First-principles data

| Compound | Symmetry | System | Functional | Remark | Result |
|---|---|---|---|---|---|
| BaSr2F6 | I4/mmm | point defect Sr_{i} | r²SCAN with HSE06 band edges | further charges may be stable | no. of unpaired e⁻ (charge +2) 0.00; no. of unpaired e⁻ (charge +1) 1 |
| La2Ag2O2TeSe | P4mm | point defect F_{Se} | DFT-HSE06 | - | charge-state transition level (+/0) referenced to the VBM 0.98 eV; charge-state transition level (+/0) under the CBM 1.07 eV; charge-state transition level (0/-) referenced to the VBM 1.03 eV; charge-state transition level (0/-) under the CBM 1.02 eV |